Relaxed structures from a DFT study of W(NtBu)2(NMe2)2 adsorbed on bare hexagonal La2O3(0001)

They can include metastable forms and reference structures, such as a clean host or a free molecule. Learned potentials proposed many of the starting structures, and made any amorphous part.

A slab (C12H30La48N4O72W), relaxed in r2SCAN+rVV10 with the first 60 atoms held:
167
Lattice="13.6092 0 0 -6.8046 11.7859 0 0 0 34" pbc="T T F"
O 4.538 0 5
O 11.342 0 5
O 1.135 1.964 5
O 7.94 1.964 5
O -2.267 3.928 5
O 4.538 3.928 5
O 1.135 5.893 5
O 7.94 5.893 5
O -2.267 7.857 5
O 4.538 7.857 5
O -5.669 9.821 5
O 1.135 9.821 5
La 2.269 0 5.603
La 9.074 0 5.603
La -1.133 1.965 5.603
La 5.672 1.965 5.603
La 2.269 3.929 5.603
La 9.074 3.929 5.603
La -1.133 5.893 5.603
La 5.672 5.893 5.603
La -4.535 7.858 5.603
La 2.269 7.858 5.603
La -1.133 9.822 5.603
La 5.672 9.822 5.603
O 0.002 -0.001 7.106
O 6.807 -0.001 7.106
O 3.404 1.963 7.106
O 10.209 1.963 7.106
O 0.002 3.927 7.106
O 6.806 3.927 7.106
O -3.401 5.892 7.106
O 3.404 5.892 7.106
O 0.002 7.856 7.106
O 6.806 7.856 7.106
O -3.401 9.82 7.106
O 3.404 9.82 7.106
La 4.542 0 8.585
La 11.347 0 8.585
La 1.14 1.965 8.585
La 7.944 1.965 8.585
La -2.263 3.929 8.585
La 4.542 3.929 8.585
La 1.14 5.893 8.585
La 7.944 5.893 8.585
La -2.263 7.858 8.585
La 4.542 7.858 8.585
La -5.665 9.822 8.585
La 1.14 9.822 8.585
O 2.273 0 9.241
O 9.078 0 9.241
O -1.129 1.965 9.241
O 5.676 1.965 9.241
O 2.273 3.929 9.241
O 9.078 3.929 9.241
O -1.129 5.893 9.241
O 5.676 5.893 9.241
O -4.531 7.858 9.241
O 2.273 7.858 9.241
O -1.129 9.822 9.241
O 5.676 9.822 9.241
O 11.372 0.02 11.027
O 1.116 1.963 11.034
O 7.929 1.982 11.004
O 4.558 3.918 11.016
O 1.158 5.921 10.978
O 7.946 5.877 11.032
O -2.261 7.878 11.014
O 1.121 9.806 11.032
O 7.934 9.809 10.977
O 11.335 3.895 11.095
O 4.532 7.865 11.061
O -2.233 11.781 11.084
La 9.078 0.006 11.712
La -1.115 1.947 11.71
La 5.693 1.982 11.691
La 9.05 3.912 11.699
La 2.268 3.95 11.663
La -1.105 5.904 11.668
La 5.671 5.89 11.674
La -4.536 7.866 11.671
La 2.256 7.861 11.692
La -1.121 9.795 11.696
La 5.689 9.842 11.683
La -4.548 11.761 11.668
O 0.098 4.093 13.113
O 3.415 5.823 13.132
O -0.017 7.788 13.137
O -3.508 9.812 13.135
O -6.721 11.682 13.129
O 10.083 1.826 13.229
O 3.339 1.971 13.162
O 6.794 3.939 13.171
O -3.355 5.949 13.168
O 6.834 7.856 13.161
O 3.388 9.922 13.204
O 6.957 0.034 13.255
La 4.514 0.003 14.596
La 1.25 1.972 14.62
La -2.261 3.98 14.589
La 4.517 3.979 14.641
La -2.309 7.805 14.646
La 4.549 7.888 14.608
La 11.384 0.038 14.7
La 1.116 5.862 14.659
La 7.916 5.923 14.654
La -5.654 9.826 14.677
La 1.096 9.793 14.73
La 7.906 1.984 14.779
O -1.036 2.025 14.919
O -1.204 9.8 15.103
O 5.601 1.971 15.19
O 9.109 3.968 15.167
O 2.292 7.829 15.164
O 2.3 0.002 15.319
O 2.286 3.934 15.328
O -1.148 5.877 15.334
O 5.657 5.933 15.262
O 9.061 7.842 15.314
O 5.674 9.811 15.277
O 2.307 11.726 15.604
H 6.611 3.806 16.803
H 10.419 2.861 17.178
N 10.994 0.829 17.273
H -1.43 2.569 17.346
H 13.04 0.342 17.432
N 1.045 10.187 17.408
H 8.155 4.269 17.542
H -0.827 11.15 17.529
W 9.028 0.145 17.641
N 7.95 1.587 17.584
H 5.318 1.827 17.696
C 11.179 2.23 17.651
C 7.153 3.888 17.75
H 1.16 8.091 17.655
H 2.715 8.914 17.688
H 5.137 10.768 17.686
H -0.874 9.405 17.803
C 12.071 0.051 17.872
C 1.669 9.004 17.993
C -0.292 10.318 17.985
C 7.222 2.527 18.446
H 6.613 4.606 18.371
C 5.8 1.999 18.661
H 11.092 2.374 18.739
H 12.144 0.212 18.956
H 1.629 9.035 19.09
H -0.249 10.488 19.072
H 5.823 1.064 19.223
H 5.213 2.727 19.226
N 2.559 11.593 19.353
H 8.93 3.078 19.663
C 7.913 2.704 19.794
H 3.393 9.142 20.243
H 4.786 10.229 20.18
H 7.963 1.75 20.315
H 7.355 3.414 20.408
C 3.86 10.007 20.711
C 2.918 11.22 20.697
H 11.342 0.879 20.856
H 1.146 10.006 21.045
C 10.43 0.61 21.391
H 9.786 1.488 21.432
C 1.644 10.872 21.482
H 0.942 11.708 21.474
H 4.112 9.745 21.741
H 10.7 0.331 22.411
H 1.893 10.64 22.52

A slab (C12H30La48N4O72W), relaxed in r2SCAN+rVV10 with the first 60 atoms held:
167
Lattice="13.6092 0 0 -6.8046 11.7859 0 0 0 34" pbc="T T F"
O 4.538 0 5
O 11.342 0 5
O 1.135 1.964 5
O 7.94 1.964 5
O -2.267 3.928 5
O 4.538 3.928 5
O 1.135 5.893 5
O 7.94 5.893 5
O -2.267 7.857 5
O 4.538 7.857 5
O -5.669 9.821 5
O 1.135 9.821 5
La 2.269 0 5.603
La 9.074 0 5.603
La -1.133 1.965 5.603
La 5.672 1.965 5.603
La 2.269 3.929 5.603
La 9.074 3.929 5.603
La -1.133 5.893 5.603
La 5.672 5.893 5.603
La -4.535 7.858 5.603
La 2.269 7.858 5.603
La -1.133 9.822 5.603
La 5.672 9.822 5.603
O 0.002 -0.001 7.106
O 6.807 -0.001 7.106
O 3.404 1.963 7.106
O 10.209 1.963 7.106
O 0.002 3.927 7.106
O 6.806 3.927 7.106
O -3.401 5.892 7.106
O 3.404 5.892 7.106
O 0.002 7.856 7.106
O 6.806 7.856 7.106
O -3.401 9.82 7.106
O 3.404 9.82 7.106
La 4.542 0 8.585
La 11.347 0 8.585
La 1.14 1.965 8.585
La 7.944 1.965 8.585
La -2.263 3.929 8.585
La 4.542 3.929 8.585
La 1.14 5.893 8.585
La 7.944 5.893 8.585
La -2.263 7.858 8.585
La 4.542 7.858 8.585
La -5.665 9.822 8.585
La 1.14 9.822 8.585
O 2.273 0 9.241
O 9.078 0 9.241
O -1.129 1.965 9.241
O 5.676 1.965 9.241
O 2.273 3.929 9.241
O 9.078 3.929 9.241
O -1.129 5.893 9.241
O 5.676 5.893 9.241
O -4.531 7.858 9.241
O 2.273 7.858 9.241
O -1.129 9.822 9.241
O 5.676 9.822 9.241
O 4.534 0.016 10.986
O 11.346 0.011 11.024
O 1.166 1.96 11.018
O -2.241 3.948 10.97
O 4.531 3.902 11.017
O 7.939 5.899 11.03
O 4.51 7.848 10.972
O 7.934 1.923 11.086
O 1.127 5.921 11.058
O -2.299 7.848 11.062
O -5.623 9.808 11.085
O 1.165 9.845 11.065
La 2.293 0.02 11.674
La -1.118 1.996 11.666
La 5.648 1.958 11.674
La 9.112 3.922 11.667
La 2.258 3.954 11.695
La -1.148 5.883 11.704
La 5.642 5.899 11.666
La 9.057 7.812 11.713
La 2.292 7.871 11.709
La -1.136 9.832 11.697
La 5.664 9.791 11.667
La 2.326 11.78 11.711
O 10.321 2.107 13.089
O 0.013 3.873 13.119
O 3.456 5.848 13.121
O 10.19 5.764 13.111
O 6.622 7.833 13.09
O 3.538 9.8 13.104
O 3.421 1.935 13.204
O 6.812 3.929 13.197
O -6.798 11.778 13.198
O -0.073 7.966 13.253
O -3.22 9.961 13.275
O -0.198 11.697 13.28
La 11.443 0.003 14.622
La 7.876 2.006 14.63
La 7.888 5.808 14.62
La -5.669 9.903 14.631
La 4.516 0.038 14.704
La 1.129 2.012 14.677
La 11.296 3.873 14.655
La 4.503 3.961 14.675
La 1.095 5.97 14.737
La -2.314 7.821 14.666
La 4.617 7.872 14.654
La 1.188 9.858 14.676
O 9.149 0.076 14.914
O 8.977 7.832 14.889
O -1.173 5.843 15.14
O 2.337 7.888 15.099
O 2.246 0.045 15.316
O -1.112 1.96 15.319
O 5.648 2.011 15.307
O 9.029 3.891 15.326
O 2.237 3.98 15.283
O 5.67 5.875 15.325
O 5.731 9.842 15.332
O -1.102 9.766 15.762
H 6.577 0.235 16.966
H -3.498 10.096 17.001
H 8.308 0.579 17.207
H 2.249 5.505 17.182
N -2.614 8.184 17.24
H -4.644 8.748 17.201
N 1.004 10.318 17.254
C -3.668 9.146 17.519
C 0.671 11.71 17.51
H -0.182 4.895 17.598
H -2.25 6.151 17.57
H 9.641 6.609 17.588
W -0.675 9.025 17.592
H 3.043 10.714 17.602
N 0.252 7.497 17.698
H 2.571 9.003 17.699
H 2.87 7.044 17.82
C -2.953 6.922 17.881
C 2.255 10.018 17.933
C 2.287 6.157 18.06
H 7.282 0.109 18.577
C 0.043 5.239 18.611
C 0.886 6.521 18.578
H -3.739 9.377 18.592
H 2.82 5.588 18.826
H -2.94 6.987 18.981
H 2.177 10.117 19.027
H 0.593 4.45 19.13
H -0.898 5.406 19.134
N -1.05 9.655 19.194
H -3.087 11.365 19.648
H 5.241 0.478 19.654
C 1.011 7.077 19.998
H 1.667 7.948 20.011
C -2.175 11.557 20.216
H 0.032 7.384 20.363
C -1.405 10.251 20.452
H 1.422 6.319 20.669
H -3.204 9.056 20.706
H 0.509 11.246 20.72
H 4.353 0.232 21.167
C -2.282 9.273 21.247
C -0.129 10.542 21.255
H -1.754 8.333 21.414
H 0.435 9.624 21.42
H -2.542 9.702 22.217
H -0.385 10.975 22.225

A slab (C12H30La48N4O72W), relaxed in r2SCAN+rVV10 with the first 60 atoms held:
167
Lattice="13.6092 0 0 -6.8046 11.7859 0 0 0 34" pbc="T T F"
O 4.538 0 5
O 11.342 0 5
O 1.135 1.964 5
O 7.94 1.964 5
O -2.267 3.928 5
O 4.538 3.928 5
O 1.135 5.893 5
O 7.94 5.893 5
O -2.267 7.857 5
O 4.538 7.857 5
O -5.669 9.821 5
O 1.135 9.821 5
La 2.269 0 5.603
La 9.074 0 5.603
La -1.133 1.965 5.603
La 5.672 1.965 5.603
La 2.269 3.929 5.603
La 9.074 3.929 5.603
La -1.133 5.893 5.603
La 5.672 5.893 5.603
La -4.535 7.858 5.603
La 2.269 7.858 5.603
La -1.133 9.822 5.603
La 5.672 9.822 5.603
O 0.002 -0.001 7.106
O 6.807 -0.001 7.106
O 3.404 1.963 7.106
O 10.209 1.963 7.106
O 0.002 3.927 7.106
O 6.806 3.927 7.106
O -3.401 5.892 7.106
O 3.404 5.892 7.106
O 0.002 7.856 7.106
O 6.806 7.856 7.106
O -3.401 9.82 7.106
O 3.404 9.82 7.106
La 4.542 0 8.585
La 11.347 0 8.585
La 1.14 1.965 8.585
La 7.944 1.965 8.585
La -2.263 3.929 8.585
La 4.542 3.929 8.585
La 1.14 5.893 8.585
La 7.944 5.893 8.585
La -2.263 7.858 8.585
La 4.542 7.858 8.585
La -5.665 9.822 8.585
La 1.14 9.822 8.585
O 2.273 0 9.241
O 9.078 0 9.241
O -1.129 1.965 9.241
O 5.676 1.965 9.241
O 2.273 3.929 9.241
O 9.078 3.929 9.241
O -1.129 5.893 9.241
O 5.676 5.893 9.241
O -4.531 7.858 9.241
O 2.273 7.858 9.241
O -1.129 9.822 9.241
O 5.676 9.822 9.241
O 11.345 0.011 11.025
O 1.131 1.94 11.012
O 7.939 1.945 10.973
O 1.105 5.902 11.005
O 7.908 5.893 11.026
O -2.236 7.841 11.029
O 1.144 9.817 11.022
O -5.645 9.856 10.976
O 4.531 0.006 11.062
O -2.232 3.93 11.089
O 4.564 3.959 11.051
O 4.539 7.823 11.097
La 2.257 0.005 11.692
La 9.072 0.011 11.667
La -1.108 1.94 11.691
La 5.693 1.983 11.68
La 2.257 3.929 11.712
La 9.057 3.91 11.665
La -1.117 5.906 11.708
La 5.696 5.884 11.722
La 2.24 7.838 11.688
La -4.537 7.876 11.666
La -1.125 9.822 11.675
La 5.709 9.827 11.67
O 10.12 1.971 13.145
O 6.906 3.791 13.123
O 10.08 5.901 13.142
O 6.935 8.046 13.106
O -3.382 9.744 13.149
O 6.787 11.728 13.145
O 6.832 0.005 13.155
O 3.389 2.067 13.21
O 0.161 3.857 13.227
O 3.19 5.811 13.245
O 0.04 7.904 13.175
O 3.432 9.829 13.19
La 4.543 0.026 14.61
La 11.305 3.887 14.582
La 8.062 5.904 14.622
La 4.508 7.921 14.599
La 4.504 11.731 14.646
La 1.083 1.947 14.749
La 7.95 1.972 14.676
La 4.578 3.94 14.672
La -2.282 7.916 14.653
La 7.925 9.788 14.668
La 1.118 9.857 14.652
La 1.129 5.943 14.779
O 5.747 5.947 14.8
O -1.199 5.866 15.037
O 12.396 1.923 15.159
O -4.514 11.762 15.177
O 5.669 1.95 15.279
O 9.099 3.931 15.332
O 2.287 7.923 15.291
O 5.655 9.798 15.334
O -1.146 9.863 15.27
O 2.266 11.78 15.298
O -4.506 7.86 15.351
O 2.318 3.89 15.604
H 0.038 7.918 16.841
H 3.801 6.717 17.133
N 4.273 4.663 17.26
H 5.547 6.343 17.261
H -1.195 6.742 17.35
N 0.989 2.444 17.422
H 6.287 4.06 17.447
H -0.814 3.527 17.557
W 2.258 4.114 17.636
N 1.247 5.608 17.568
C 4.541 6.059 17.599
H 0.983 0.346 17.671
H 2.583 1.073 17.664
C -0.406 7.409 17.701
H -0.972 1.783 17.813
H 5.109 2.784 17.759
C 5.301 3.85 17.896
C 1.553 1.227 17.996
C -0.335 2.654 18.005
H 2.223 8.062 18.055
H -0.837 8.178 18.346
C 0.662 6.619 18.461
H 4.489 6.233 18.684
C 1.755 7.586 18.919
H 5.38 4.063 18.971
H 1.544 1.254 19.094
H -0.279 2.816 19.091
N 2.561 3.783 19.355
H -0.785 5.282 19.369
H 2.519 7.055 19.488
H 1.323 8.362 19.555
C 0.011 5.962 19.675
H 3.479 1.381 20.218
H 0.755 5.395 20.23
H 4.832 2.516 20.285
H -0.416 6.724 20.33
C 3.883 2.245 20.746
C 2.892 3.417 20.708
H 4.418 4.952 20.892
H 1.179 2.109 21.019
C 3.513 4.633 21.411
H 2.811 5.468 21.422
C 1.623 2.997 21.468
H 0.877 3.791 21.463
H 4.077 1.955 21.781
H 3.773 4.385 22.442
H 1.874 2.767 22.506

A slab (C12H30La48N4O72W), relaxed in r2SCAN+rVV10 with the first 60 atoms held:
167
Lattice="13.6092 0 0 -6.8046 11.7859 0 0 0 34" pbc="T T F"
O 4.538 0 5
O 11.342 0 5
O 1.135 1.964 5
O 7.94 1.964 5
O -2.267 3.928 5
O 4.538 3.928 5
O 1.135 5.893 5
O 7.94 5.893 5
O -2.267 7.857 5
O 4.538 7.857 5
O -5.669 9.821 5
O 1.135 9.821 5
La 2.269 0 5.603
La 9.074 0 5.603
La -1.133 1.965 5.603
La 5.672 1.965 5.603
La 2.269 3.929 5.603
La 9.074 3.929 5.603
La -1.133 5.893 5.603
La 5.672 5.893 5.603
La -4.535 7.858 5.603
La 2.269 7.858 5.603
La -1.133 9.822 5.603
La 5.672 9.822 5.603
O 0.002 -0.001 7.106
O 6.807 -0.001 7.106
O 3.404 1.963 7.106
O 10.209 1.963 7.106
O 0.002 3.927 7.106
O 6.806 3.927 7.106
O -3.401 5.892 7.106
O 3.404 5.892 7.106
O 0.002 7.856 7.106
O 6.806 7.856 7.106
O -3.401 9.82 7.106
O 3.404 9.82 7.106
La 4.542 0 8.585
La 11.347 0 8.585
La 1.14 1.965 8.585
La 7.944 1.965 8.585
La -2.263 3.929 8.585
La 4.542 3.929 8.585
La 1.14 5.893 8.585
La 7.944 5.893 8.585
La -2.263 7.858 8.585
La 4.542 7.858 8.585
La -5.665 9.822 8.585
La 1.14 9.822 8.585
O 2.273 0 9.241
O 9.078 0 9.241
O -1.129 1.965 9.241
O 5.676 1.965 9.241
O 2.273 3.929 9.241
O 9.078 3.929 9.241
O -1.129 5.893 9.241
O 5.676 5.893 9.241
O -4.531 7.858 9.241
O 2.273 7.858 9.241
O -1.129 9.822 9.241
O 5.676 9.822 9.241
O 4.559 0.038 11.035
O 11.35 0.022 11.008
O 1.124 1.959 10.996
O -2.25 3.92 11.01
O 4.561 3.883 11.002
O 7.973 5.923 11.001
O -2.303 7.847 11.01
O 4.499 7.867 11.027
O 1.161 9.791 11.037
O 7.922 1.94 11.084
O 1.134 5.926 11.094
O -5.648 9.812 11.062
La 2.29 0.021 11.68
La -1.12 1.969 11.671
La 5.667 1.976 11.709
La 2.284 3.915 11.667
La 9.08 3.942 11.671
La -1.167 5.903 11.681
La 5.681 5.888 11.66
La -4.53 7.852 11.701
La 2.283 7.867 11.737
La -1.138 9.81 11.712
La 5.666 9.826 11.667
La 2.29 11.749 11.689
O 6.898 4.092 13.11
O 3.523 5.711 13.104
O 6.666 7.842 13.124
O 3.5 9.942 13.142
O 0.026 0.001 13.174
O 3.274 1.976 13.153
O 10.198 1.978 13.193
O 0.029 3.923 13.18
O 10.248 5.785 13.158
O -0.228 7.926 13.228
O -3.311 9.909 13.198
O 0.014 11.586 13.269
La 8.009 1.95 14.625
La 4.486 4.026 14.642
La 1.078 5.814 14.592
La 7.906 5.817 14.644
La 4.644 7.879 14.618
La -5.648 9.869 14.603
La 4.546 0.06 14.697
La 1.147 1.967 14.685
La 11.324 3.896 14.678
La -2.268 7.795 14.739
La 4.573 11.777 14.659
O 2.288 7.789 14.788
La 1.15 9.828 14.772
O 5.697 2.064 14.919
O 9.013 7.826 15.022
O 9.114 0.01 15.305
O -1.122 1.957 15.28
O 2.248 3.947 15.347
O 9.064 3.892 15.347
O -1.123 5.827 15.31
O 5.731 9.831 15.296
O -4.537 11.784 15.332
O 5.67 5.917 15.354
O -1.21 9.845 15.59
H 3.086 8.183 16.913
H 3.357 9.947 16.981
H 7.514 0.573 17.193
H -3.804 9.685 17.202
N 5.455 0.111 17.306
H 6.415 1.981 17.343
H -4.389 8.042 17.411
N -2.283 8.227 17.425
H 4.07 1.68 17.522
N 0.766 9.463 17.461
C 3.177 9.046 17.575
W -1.002 9.863 17.638
H 3.374 0.07 17.696
C 6.6 0.947 17.666
C -3.616 8.744 17.741
C 4.257 0.67 17.924
H -2.765 6.26 17.997
H -1.039 6.632 17.99
C -2.023 7.038 18.225
H 4.031 8.908 18.241
H 1.543 7.051 18.377
C 1.882 9.187 18.379
H 6.775 0.958 18.752
H -3.736 8.942 18.811
H 2.304 11.257 18.834
H 4.349 0.761 19.014
C 1.616 7.866 19.104
H -2.075 7.253 19.303
N -1.252 9.989 19.398
C 2.063 10.336 19.369
H 0.68 7.916 19.658
H 2.428 7.633 19.797
H 1.147 10.492 19.932
H 2.876 10.116 20.064
H -3.604 10.771 20.417
H 5.204 0.549 20.824
C -1.553 10.153 20.798
H -3.436 9.061 20.858
C -3.064 10.068 21.054
H 0.006 11.656 21.101
H -1.15 8.066 21.258
C -1.057 11.52 21.301
H 0.23 9.14 21.537
C -0.854 9.054 21.614
H -3.279 10.31 22.097
H -1.214 11.593 22.379
H -1.131 9.139 22.667

A slab (C12H30La48N4O72W), relaxed in r2SCAN+rVV10 with the first 60 atoms held:
167
Lattice="13.6092 0 0 -6.8046 11.7859 0 0 0 34" pbc="T T F"
O 4.538 0 5
O 11.342 0 5
O 1.135 1.964 5
O 7.94 1.964 5
O -2.267 3.928 5
O 4.538 3.928 5
O 1.135 5.893 5
O 7.94 5.893 5
O -2.267 7.857 5
O 4.538 7.857 5
O -5.669 9.821 5
O 1.135 9.821 5
La 2.269 0 5.603
La 9.074 0 5.603
La -1.133 1.965 5.603
La 5.672 1.965 5.603
La 2.269 3.929 5.603
La 9.074 3.929 5.603
La -1.133 5.893 5.603
La 5.672 5.893 5.603
La -4.535 7.858 5.603
La 2.269 7.858 5.603
La -1.133 9.822 5.603
La 5.672 9.822 5.603
O 0.002 -0.001 7.106
O 6.807 -0.001 7.106
O 3.404 1.963 7.106
O 10.209 1.963 7.106
O 0.002 3.927 7.106
O 6.806 3.927 7.106
O -3.401 5.892 7.106
O 3.404 5.892 7.106
O 0.002 7.856 7.106
O 6.806 7.856 7.106
O -3.401 9.82 7.106
O 3.404 9.82 7.106
La 4.542 0 8.585
La 11.347 0 8.585
La 1.14 1.965 8.585
La 7.944 1.965 8.585
La -2.263 3.929 8.585
La 4.542 3.929 8.585
La 1.14 5.893 8.585
La 7.944 5.893 8.585
La -2.263 7.858 8.585
La 4.542 7.858 8.585
La -5.665 9.822 8.585
La 1.14 9.822 8.585
O 2.273 0 9.241
O 9.078 0 9.241
O -1.129 1.965 9.241
O 5.676 1.965 9.241
O 2.273 3.929 9.241
O 9.078 3.929 9.241
O -1.129 5.893 9.241
O 5.676 5.893 9.241
O -4.531 7.858 9.241
O 2.273 7.858 9.241
O -1.129 9.822 9.241
O 5.676 9.822 9.241
O 4.514 0.015 11.009
O 1.172 1.948 10.981
O 4.539 3.927 11.014
O 7.926 5.87 10.97
O -2.255 7.827 11.036
O 4.554 7.863 11.027
O 1.161 9.863 10.975
O 4.531 11.759 11.025
O 7.97 1.957 11.085
O -2.252 3.965 11.075
O 1.109 5.873 11.108
O 7.922 9.845 11.093
La 2.277 0.021 11.69
La -1.104 1.944 11.709
La 5.671 1.96 11.674
La 2.283 3.887 11.679
La 9.079 3.964 11.68
La -1.146 5.917 11.734
La 5.68 5.89 11.673
La 9.058 7.827 11.666
La 2.262 7.892 11.672
La -1.112 9.833 11.66
La 5.642 9.822 11.712
La 2.292 11.764 11.707
O 10.007 5.916 13.126
O 6.855 7.758 13.143
O 0.102 8.09 13.082
O 3.366 9.755 13.137
O -0.119 11.767 13.139
O -0.027 0.169 13.22
O 3.428 2 13.162
O 0.083 3.661 13.243
O 6.787 3.934 13.171
O 3.415 5.902 13.195
O -3.343 9.731 13.164
O 10.386 1.951 13.272
La 7.936 1.99 14.62
La -2.28 3.952 14.643
La 1.231 5.85 14.59
La -2.325 7.956 14.615
La -5.647 9.803 14.581
La 4.615 0.004 14.661
La 1.189 1.956 14.722
La 4.584 3.924 14.681
La 7.941 5.917 14.683
O -1.107 5.972 14.677
La 4.522 7.814 14.652
La 1.095 9.745 14.656
La 4.491 11.775 14.808
O 5.712 9.793 15.067
O -4.476 11.747 15.128
O 2.196 11.767 15.087
O 5.712 1.966 15.316
O 2.335 3.927 15.297
O 9.064 3.912 15.258
O 5.665 5.9 15.313
O 2.259 7.791 15.299
O -4.546 7.89 15.33
O -1.145 9.816 15.358
O -1.109 1.953 15.65
H 3.363 9.854 16.669
H 0.546 4.209 16.908
N -1.566 4.082 17.13
H -0.31 5.779 17.06
H -5.363 11.077 17.106
H -2.648 5.888 17.25
H 2.898 1.239 17.271
C -0.284 4.728 17.401
H 1.779 11.665 17.442
H 4.944 9.663 17.453
N 11.146 0.498 17.578
W 12.288 1.924 17.64
H 10.026 4.436 17.637
C 3.887 9.865 17.631
C -2.601 4.898 17.744
N 0.34 1.53 18.121
H 3.456 9.059 18.229
C -5.551 11.056 18.18
C 3.694 11.211 18.336
C 2.742 1.284 18.352
H 7.064 10.654 18.375
C 2.183 11.473 18.438
H -0.046 4.755 18.475
H -4.804 10.409 18.646
C 1.37 0.703 18.715
H 2.812 2.325 18.672
H 3.541 0.714 18.833
H -2.413 5.095 18.809
H 1.682 10.599 18.863
H 9.616 2.423 18.958
H 8.772 0.539 19.079
N 11.658 2.541 19.45
H 5.333 10.747 19.679
C 4.297 11.084 19.741
C 10.259 2.684 19.797
H 10.018 3.713 20.098
C 1.214 0.688 20.241
H -0.08 3.107 20.206
H 11.088 0.252 20.262
H 3.732 10.35 20.322
H 0.201 0.399 20.521
C -1.129 3.125 20.488
H 9.991 2.037 20.648
H 1.425 1.669 20.666
H -1.414 4.168 20.694
H -4.886 11.76 20.673
H -1.244 2.573 21.435
